reaction SiH3OCH(CH2N(CH3)2)(CH3)* → SiH2OCH(CH2N(CH3)2)(CH3)* + H* on Ni/Si-terminated NiSi(010) (axes b < a < c); rev-vdW-DF2 (remark: not checked against measurements); reaction energy (each species adsorbed separately) -0.78 eV
amorphous SiO2 surface at a coverage of 4.1 OH per nm², Hf atom (in Br2Hf; bonded to 2 Br, and to 2 O of the surface) of the adsorbed product of the step O-H* + O-HfBr3* → (O)2HfBr2* + HBr (earlier: HfBr4 binds at O-H and loses Br as HBr), surface concentration Γ = 0.69 nm⁻²; PBEsol ΔSCF on r²SCAN+rVV10 geometries (remark: not checked against measurements; one small patch, and a learned potential made the glass; the surface is metastable, as it has a lower form; the product may have lower forms; less sure for a transition metal in a compound); core-level Hf 4f7/2 binding-energy shift (relative to Hf bonded to 4 Br in gaseous HfBr4) -0.72 eV
interstitial O near the interface of amorphous HfO2 on amorphous InGaZn4O7, 0.5 Å into the amorphous InGaZn4O7 from interface 1, bonded to 1 Ga + 1 Hf + 1 O at charge 0, bonded to 1 Ga + 1 Hf + 2 Zn at charge -2; HISS (remark: one site in one model; a metastable level in HSE06; the same calculation in HSE06 missed its lab check); transition level above valence band of amorphous InGaZn4O7 (-1/-2) 2.20 eV
2H-tungsten(IV) sulfide, Hf-on-W substitution; r²SCAN+rVV10; Bader charge of the Hf atom (defect charge 0) 1.93 e; Bader charge of the Hf atom (defect charge -1) 1.91 e; Bader charge of the Hf atom (defect charge -2) 1.89 e
CsCl-type IrAl(110) / N-terminated rock-salt TiN(111) (7 atomic planes) / CsCl-type IrAl(110) junction, bottom-up layer order, 6:10:6 surface meshes in the common cell, largest strain 1.3%, in-plane misorientation of close-packed rows 19° between layers 1 and 2 and 19° between layers 2 and 3; r²SCAN + Landauer transport (remark: this method missed its lab check on sharp joins of pure metals; an idealized interface); specific resistance 9.17 fΩ m²; mean electron reflection probability 73.6 %; Landauer conductance per area 0.08028 ×10¹⁵ S/m²
dissociative electron attachment to gas-phase C7F8 forming CF3⁻ and C6F5, parent molecule: octafluorotoluene; B2GP-PLYP-D3(BJ)//ωB97X-D3(BJ) (remark: not checked against measurements); thermochemical threshold energy at 0 K 2.92 eV
4H-SiC(0001) surface whose top silicon atoms each carry one chemisorbed OH, Mo atom (in ClMoO2; bonded to 2 O and Cl, and to 3 O of the surface) of the adsorbed product of the step O-H* + MoO2Cl2 → O-MoO2Cl* + HCl, surface concentration Γ = 1.02 nm⁻²; PBEsol ΔSCF on r²SCAN+rVV10 geometries (remark: its lab check passed, but had no case like this; an idealized termination; its calibration, in a metal, may not carry over; the product may have lower forms; less sure, as electrons probably drifted into a level that the hole pulls down; functionals disagree widely; less sure for a transition metal in a compound); core-level Mo 3d5/2 binding energy (from the vacuum level of the adsorbate-free surface, calibrated to one measured line) 236.52 eV
W(NtBu)2(NMe2)2 adsorbed on bare Cu(111), molecular adsorption, coverage 0.67 nm⁻²; vdW-DF2 (remark: the same calculation in r2SCAN+rVV10 missed its lab check); adsorption energy (negative if bound) -0.71 eV
a-Al2O3 with a surface OH coverage of 7.2 per nm², reaction O-[C4H12NSi]* + Mo(NtBu)2(NMe2)2 → O-Mo(NtBu)2(NMe2)* + [C4H12NSi]NMe2 (Mo(NtBu)2(NMe2)2 = bis(tert-butylimido)bis(dimethylamido)molybdenum) at a full inhibitor layer of bis(dimethylamino)dimethylsilane (bound by SiMe2(NMe2)2 + H* → SiC4H12N* + C2H7N; 1.8 per nm²), less one molecule per cell,, 1.11 nm² supercell; optB88-vdW//r²SCAN+rVV10 (remark: not checked against measurements; one patch of a glass that a learned potential made; other bonds change too; the slab has a lower form); reaction energy (from the separated reactants to the adsorbed products) -0.21 eV; reaction energy (from the separated reactants to the separated products) 0.19 eV
hydroxylated m-ZrO2(-111), bridging OH coverage 4.5 nm⁻², reaction [C4H9S]* + Hf(NMe2)4 → NMe2* + [C4H9S]Hf(NMe2)3 (Hf(NMe2)4 = tetrakis(dimethylamido)hafnium) at a full inhibitor layer of butanethiol (bound by BuSH + OH* → C4H9S* + H2O; 3.0 per nm²), 1.33 nm² supercell; ωB97M-V//r²SCAN+rVV10 (remark: not checked against measurements; in the adsorbed product the ligand only bridges to the surface); reaction energy (from the separated reactants to the adsorbed products) -1.02 eV
amorphous InGaZnO4 of low density (5.24 g/cm³), O atom (bonded to 1 In and 2 Zn; 3.76 Å from the defect) at interstitial H (charge -1; as H on metal; nearest metals In at 1.8 Å, In at 1.9 Å, Zn at 2.6 Å, Ga at 2.8 Å and In at 3.4 Å); HSE06 on r²SCAN geometries (remark: such values missed their lab check; a learned potential made the glass; usually not the lowest form at this charge; includes a lasting rearrangement of the glass); quadrupole coupling C_Q of ¹⁷O 2.36 MHz
amorphous oxide with a metal composition of In:Ga:Zn = 5:1:6, In atom (bonded to 5 O; 3.13 Å from the defect) at interstitial H (charge +1; as a hydroxyl; nearest metals Zn at 2.5 Å, In at 2.6 Å, In at 2.7 Å, In at 3.1 Å and Ga at 3.2 Å); r²SCAN (remark: such values missed their lab check, which had only other elements; a learned potential made the glass); quadrupole coupling C_Q of ¹¹⁵In 146 MHz; field-gradient asymmetry η 0.45